Simulation summary

DFT-LDA predicts that Fe1 Ge3 Mn4 in P-31m has a density of states within about 0.4 eV of the Fermi level of 0.632 states/eV per atom, a spin polarisation near the Fermi level of -35.07 % and a largest spin moment on one atom of 3.340 μB.
DFT-LDA gives Al_Zn in Au1 Mg3 Zn2 in P4/mmm (1 of 8 replaced) (remark: doubtful: it includes the strain energy of another functional's geometry) a substitution energy of 0.2 eV.